## polar o-phase (Pca21) HfO2 (110) film with 8 layers of metal ions and vacuum on both sides, uncapped slab with 2×1 periodicity, polar axis ∥ c
one-shot HSE06 on r2SCAN+rVV10 orbitals and geometries results
remark: this method missed its lab check; the k-mesh can miss a band edge
bulk-referenced ionization potential (average of the two surfaces): 7.00 eV

## polar o-phase (Pca21) Hf0.5Zr0.5O2 (010) film with 6 layers of metal ions and vacuum on both sides, polarization along c, alternating Hf/Zr cation planes, 27 Å² surface cell with 1 O added per face in a peroxo configuration
HSE06 on r2SCAN+rVV10 geometries results
remark: not checked against measurements; the k-mesh can miss a band edge
surface ionization potential on the side where the vacuum level lies higher: 8.17 eV
ionisation energy I measured to the lower of the slab's two vacuum levels: 8.06 eV
E_vac − E_CBM at the surface with the higher vacuum level: 2.89 eV
electron affinity (EA) on the lower-vacuum-level side: 2.78 eV
calculated energy band gap (counting any surface states): 5.28 eV

## a free-standing (001) film of 6 cation layers cut from monoclinic (P21/c) ZrO2, with 1 HF taken up on each face per 27 Å² cell
one-shot HSE06 on r2SCAN+rVV10 orbitals and geometries results
remark: not checked against measurements; sensitive to the arrangement of H; the k-mesh can miss a band edge
IP (average of both sides): 8.60 eV
electron affinity referenced to the mean vacuum level of the two surfaces: 3.14 eV
calculated energy band gap (counting any surface states): 5.46 eV